DFT results

We ran DFT-r2SCAN on monoclinic Cs2SrPb2Se4 in #12 (-1.5% biaxial strain in the (001) plane, other dimensions held) and found that its calculated energy gap is 1.43 eV. We ran DD-RSH-CAM on tetragonal SiBr4 (silicon tetrabromide) in #121 (at 4 GPa) and found that its calculated energy gap is 6.34 eV. When NaYO2 in P63/mmc (-1% uniaxial strain along [11-20]) is calculated with DSH, the calculated energy gap is 7.23 eV. We ran DFT (LDA) on tetragonal MoCu2Al in #123 and found that its calculated energy gap is 0.00 eV. We ran GW (G0W0@r2SCAN) on monoclinic Ba2Ca2SiGeS8 in #6 and found that its calculated energy gap is 4.41 eV. We ran SCAN0 on Al3P2Sb in I-4m2 and found that its calculated energy gap is 2.42 eV. We ran HISS on monoclinic CoAsO4 in #12 (+2.4% biaxial strain in the (100) plane, other dimensions held) and found that its calculated energy gap is 5.15 eV. We ran DFT-HSE06 on monoclinic PbCd3SeS3 in #8 and found that its calculated energy gap is 2.32 eV.